Calculated properties

LaNiCu (#12) by r²SCAN -> E_form -0.22 eV atom⁻¹
NiCu2Al3 (#65) by r²SCAN -> E_form -0.36 eV atom⁻¹
CePt4P2 (#62) by r²SCAN -> E_form -0.98 eV atom⁻¹
Nb4W3Mn (#123) by r²SCAN -> E_form 0.00 eV atom⁻¹
Na2Li2TiSe4 (#121) by r²SCAN+rVV10 -> E_form -1.33 eV atom⁻¹
CoPd2Pt9 (#123) by r²SCAN -> E_form -0.07 eV atom⁻¹
Ru3Be17 (#204) by r²SCAN -> E_form -0.29 eV atom⁻¹
Lu5NiPb3 (P63/mcm) by r²SCAN -> E_form -0.55 eV atom⁻¹
Zr5Ga2Se2 (Cmce) by r²SCAN -> E_form -1.03 eV atom⁻¹
LaPd4Zn6 (P-6m2) by r²SCAN -> E_form -0.51 eV atom⁻¹
La2Pd4Al3 (Cmce) by r²SCAN -> E_form -0.87 eV atom⁻¹
SrAuIn (#187) by r²SCAN -> E_form -0.71 eV atom⁻¹
Mg5Au4Bi (#123) by r²SCAN -> E_form -0.50 eV atom⁻¹
MgPtGe2 (Cmcm) by r²SCAN -> E_form -0.40 eV atom⁻¹
YPdGe2 (#166) by r²SCAN -> E_form -0.74 eV atom⁻¹
Na2Y2NpS6 (C2/m) by r²SCAN+rVV10 -> E_form -2.04 eV atom⁻¹
Sc6SnSe3S2 (#12) by r²SCAN -> E_form -1.70 eV atom⁻¹
Zr6BSb2 (P-62m) by r²SCAN -> E_form -0.70 eV atom⁻¹
MgTaVO6 (P42nm) by r²SCAN -> E_form -2.82 eV atom⁻¹
Mg5MnAu6 (Immm) by r²SCAN -> E_form -0.56 eV atom⁻¹
SmCo12B6 (#166) by r²SCAN -> E_form -0.25 eV atom⁻¹
K3Bi3NpSe8 (#166) by r²SCAN+rVV10 -> E_form -1.06 eV atom⁻¹
ReI3 (P21/m) by r²SCAN+rVV10 -> E_form -0.07 eV atom⁻¹; vs observed: ReI3 (phase not stated): formation enthalpy = -10 kJ/mol (single crystal, 298 K)
Mo2O3F (#63) by r²SCAN+U -> E_form -2.14 eV atom⁻¹
Cs2LiGdCl6 (#225) by r²SCAN+rVV10 -> E_form -2.51 eV atom⁻¹
CuAgZn2 (#119) by r²SCAN -> E_form -0.03 eV atom⁻¹
Sn2OBrF (#67) by r²SCAN -> E_form -1.51 eV atom⁻¹
K4Mn3SnCl12 (#229) by r²SCAN+U+rVV10 -> E_form -1.78 eV atom⁻¹
Y2Ru5AlSi2 (#127) by r²SCAN -> E_form -0.69 eV atom⁻¹
Sc3Se2S2 (#12) by r²SCAN -> E_form -2.08 eV atom⁻¹
Li3Pd3Zn2 (#160) by r²SCAN -> E_form -0.49 eV atom⁻¹
CsLuSe2 (#194) by r²SCAN+rVV10 -> E_form -1.97 eV atom⁻¹